First-principles data

With r2SCAN, we obtain for Al substituting for Ta in amorphous Ru37Ta37N26 (sample mean, one value per site) (remark: a learned potential made the glass) a Bader charge of Al of 2.21 e, a Bader volume of Al of 5.1 Å³, a magnetic moment of Al of 0.0 μB and a distance from Al to its nearest atom of 1.96 Å.